DFT results

wurtzite AlN (space group P63mc), Mn on Al's site, charge 0, spin 2, about C3v symmetry, nucleus: N with 3 Al at 1.86 to 1.89 Å and 1 Mn at 1.99 Å, 1.99 Å from the atom with the most spin, mean of 3 alike | HSE | a$_{iso}$(¹⁴N): 1.75 MHz | axial part b of the ¹⁴N hyperfine interaction (A∥ = a$_{iso}$ + 2b): -0.68 MHz | quadrupolar coupling constant C$_{Q}$ for nitrogen-14: 0.60 MHz | electric field gradient asymmetry parameter: 0.03 | net unpaired spin inside the atomic Voronoi polyhedron: 0.062 electrons | integrated s spin density inside the atomic PAW sphere: 0.002 electrons